DFT results

According to r2SCAN, Fe6BC (P21/m) has a magnetic moment of 1.8 μB/atom.
At the PBE0 level, K2SnF6 (Fm-3m) shows a computed band gap of 8.8 eV.
At the HSE06 level, Cs2K4S3 (P6322) shows a computed least direct gap of 3.22 eV.
According to r2SCAN, Na2MgC4 (I-42d) has a density of 1.36 g/cm³, an energy above competing phases of 194 meV/atom and a cohesive energy of 4.71 eV/atom.
According to r2SCAN, CeHgF6 (Pmn21) has a formation energy of -3.1 eV/atom.
At the PBE level, CsGaS2 (I-42d) shows a computed band gap of 2.3 eV.
According to PBE, Sc6RhTe2 (P-62m) has a formation energy of -0.8 eV/atom.
According to r2SCAN+U, molybdenum ferrite (Fe2MoO4) (Imma) has a density of 5.57 g/cm³ and an energy above competing phases of 2 meV/atom.